[DFT (PBEsol)] (110)-oriented MgCo5Ga4 surface (P4/mmm), film thickness 4.1 Å: specific surface energy = 1.62 J m⁻²
[HSE06 hybrid DFT] LaPt (Fm-3m), (110) surface, 12.6 Å film (remark: doubtful: it includes the strain energy of another functional's geometry): specific surface energy = 1.00 J m⁻²
[MACE-MPA-0 (machine-learned potential)] Y5Ru4Ni (P4/mmm), (110) surface, 9.5 Å film: specific surface energy = 1.27 J m⁻²
[r2SCAN meta-GGA] Sc6Sn2N (Fm-3m), (111) surface, 5.1 Å film: specific surface energy = 1.18 J m⁻²
[vdW-DF-cx] BaAlSnH (P3m1), (11-20) surface, 11.4 Å film (remark: doubtful: it includes the strain energy of another functional's geometry): specific surface energy = 0.90 J m⁻²
[LDA+SOC] U2PN2 (P-3m1), (11-20) surface, 3.7 Å film (remark: doubtful: it includes the strain energy of another functional's geometry): specific surface energy = 1.82 J m⁻²
[vdW-DF3-opt1] (110)-oriented LiTlSe2 surface (I-42d), film thickness 10.5 Å (remark: doubtful: it includes the strain energy of another functional's geometry): specific surface energy = 0.45 J m⁻²
[r2SCAN+SOC] HfZrC (P3m1), (11-20) surface, 6.5 Å film (remark: doubtful: it includes the strain energy of another functional's geometry): specific surface energy = 2.46 J m⁻²
[PET-OMat-S (machine-learned potential)] (10-10)-oriented Hf3PdNi2Al3 surface (P-62m), film thickness 18.0 Å: specific surface energy = 2.04 J m⁻²
[MEAM (force field)] CrFeCo2 (I-4m2), (100) surface, 6.9 Å film: specific surface energy = 2.11 J m⁻²
[BLYP] (11-20)-oriented PtPdAgB surface (R3m), film thickness 9.2 Å (remark: doubtful: it includes the strain energy of another functional's geometry): specific surface energy = 0.95 J m⁻²
[DFT (PBEsol)] (100)-oriented Sc2NiIn2Sn4 surface (Cmmm), film thickness 6.3 Å: specific surface energy = 1.04 J m⁻²
[vdW-DF2] Ti4AlSb (C2/m), (110) surface, 13.6 Å film (remark: doubtful: it includes the strain energy of another functional's geometry): specific surface energy = 1.59 J m⁻²
[HSE06 hybrid DFT] ZnInSn (F-43m), (110) surface, 9.3 Å film (remark: doubtful: it includes the strain energy of another functional's geometry): specific surface energy = 0.47 J m⁻²
[r2SCAN meta-GGA] Cs2RuCl6 (Fm-3m), (110) surface, 14.3 Å film (remark: doubtful: the reference from which the result counts may be unsound): specific surface energy = 0.07 J m⁻²
[r2SCAN+rVV10] (010)-oriented Mg2Cd3Se2Te3 surface (Imm2), film thickness 4.5 Å (remark: doubtful: it includes the strain energy of another functional's geometry): specific surface energy = 0.39 J m⁻²
[HSE06 hybrid DFT] Sr3Ga2O6 (I4/mmm), (101) surface, 7.6 Å film: specific surface energy = 0.82 J m⁻²
[LDA+SOC] Co3Ni (Pm-3m), (111) surface, 6.0 Å film (remark: doubtful: it includes the strain energy of another functional's geometry): specific surface energy = 2.70 J m⁻²
[r2SCAN meta-GGA] (001)-oriented In4SnTe5 surface (I4/mmm), film thickness 15.5 Å: specific surface energy = 0.22 J m⁻²
[DFT (PBEsol)] SrSeO3 (strontium selenite) (P2_1/m), (100) facet, film thickness 8.4 Å: specific surface energy = 0.62 J m⁻²
[MS0] Mg2SeTe (R-3m), (10-10) surface, 10.4 Å film (remark: doubtful: it includes the strain energy of another functional's geometry): specific surface energy = 0.71 J m⁻²
[DFT (PBEsol)] (11-20)-oriented BaAuSn surface (P6_3/mmc), film thickness 9.4 Å: specific surface energy = 0.72 J m⁻²
[r2SCAN meta-GGA] CuBiO2 (C2/m), (010) surface, 7.2 Å film: specific surface energy = 0.29 J m⁻²
[HSE06 hybrid DFT] (100)-oriented scheelite-type RbO4I surface, film thickness 9.0 Å: specific surface energy = 0.26 J m⁻²
[HISS] (100)-oriented BaAu2GaAl surface (P4/nmm), film thickness 6.9 Å (remark: doubtful: it includes the strain energy of another functional's geometry): specific surface energy = 0.75 J m⁻²
[MACE-MPA-0 (machine-learned potential)] (110)-oriented HfZr4C4N surface (I4/mmm), film thickness 7.0 Å: specific surface energy = 1.97 J m⁻²
[DFT-LDA] (110)-oriented Sr2MgZn surface (P4/mmm), film thickness 5.5 Å (remark: doubtful: it includes the strain energy of another functional's geometry): specific surface energy = 0.54 J m⁻²
[HISS] InP (indium(III) phosphide) (P4_2/mnm), (001) facet, film thickness 18.7 Å (remark: doubtful: it includes the strain energy of another functional's geometry): specific surface energy = 0.74 J m⁻² [experimental value: InP (F-43m): surface energy 0.86 J/m² ((110) face, fracture surface energy)]
[HSE06 hybrid DFT] (11-20)-oriented HfNb2WN4 surface (P-6m2), film thickness 7.4 Å (remark: doubtful: it includes the strain energy of another functional's geometry): specific surface energy = 2.22 J m⁻²
[r2SCAN meta-GGA] PdNi2Sn4 (C2/m), (001) surface, 10.1 Å film: specific surface energy = 1.03 J m⁻²
[r2SCAN meta-GGA] (100)-oriented Hf8Sn surface (I4/mmm), film thickness 9.5 Å (remark: doubtful: it includes the strain energy of another functional's geometry): specific surface energy = 2.16 J m⁻²
[PET-MAD-S 1.6 (machine-learned potential)] Rb2AuCl (R-3m), (10-10) surface, 5.4 Å film: specific surface energy = 0.21 J m⁻²